Task: estimate the r2SCAN+rVV10 result for the band of the O-H stretch of OH bonded to Si (one mode per cell) at the reacting site after the step O-HfBr3* + NH3 → O-HfBr2(NH2)* + HBr (earlier: HfBr4 binds at O-H and loses Br as HBr) on OH-terminated α-cristobalite SiO2(101) with 4.9 single Si-OH groups per nm² (slab model with a cell area of 1.6 nm²) (remark: not checked against measurements; the product may have lower forms).
Answer: infrared intensity (per cell, field normal to the surface) 7.3 km/mol